{"formula": "Ti4Co7Si4", "sg": "C2/c, No. 15", "xc": "r²SCAN", "net magnetic moment μ [Bohr magnetons per atom]": 0.33}